Calculated properties

PBEsol gives ordered CdSe0.5Te0.5 [#12] a Cd-site bond length averaged over the 6 nearest neighbours of 2.919 Å.